Computed values

Within r²SCAN, In$_2$CS (#122) is found to have a lowest Γ-point phonon frequency excluding acoustic modes (imaginary reported as negative) of 73.31 cm⁻¹.

LaMnAsO6 (P312) was studied in HSE06, where its calculated bandgap energy equals 4.07 eV.

Within GFN1-xTB (tight binding), SnSi5Ge4 (Imm2) is found to have a maximum zone-centre vibrational frequency of the computational cell of 356.6 cm⁻¹.

ScB$_3$N$_4$ (#6) was studied in sX-LDA, where its cell volume per atom equals 7.9 Å³/atom.